- 4H-SiC (space group No. 186), pair made of a C vacancy and a Ga dopant on a Si site, 4H polytype, charge -1, on the C site with 4 Si at 1.89 Å and the Si site with 4 C at 1.89 to 1.90 Å, atom: Si with 3 C at 1.88 to 1.97 Å, 1.9 Å from the defect: HSE06 ΔSCF on r2SCAN geometries (remark: such values missed their lab check; the frozen core may make Si's shifts 10 to 20% too large) Si 2p core-level shift relative to the same site in the perfect crystal -1.28 eV, Si 2p XPS chemical shift vs. the mean of all silicon sites in the defect-free crystal -1.26 eV
- SiO2 on Si(001), Si atom (bonded to 3 O at 1.60 to 1.62 Å and 1 Br at 2.20 Å; bonded to the added Br; 3.2 Å into the amorphous SiO2 from the interface) at a Si dangling bond (backed by three O) with added Br (charge 0; 2.9 Å into the amorphous SiO2 from the interface) in a stack: PBEsol ΔSCF on HSE06 geometries (remark: atoms' shifts narrowly missed their lab check; one small model of the interface; the frozen core made Si's shifts 12% too large in test molecules) defect-induced shift in the Si 2p binding energy of the same atom 0.69 eV, contribution of initial-state effects to the silicon 2p XPS shift compared with the same atom without the defect 0.97 eV, final-state (screening) contribution to the Si 2p binding energy shift relative to the same atom in the defect-free structure -0.28 eV